DFT results

ordered ZnS0.5Te0.5 (space group P3m1), -2.4% biaxial strain in the (11-20) plane; HISS; calculated band gap 1.5 eV; vs experimental value: unstrained ZnS0.5Te0.5 (alloy): band gap 2.36 eV
ordered Sr0.5Ca0.5PdSi (space group P4mm); DFT-r2SCAN; calculated band gap 0.0 eV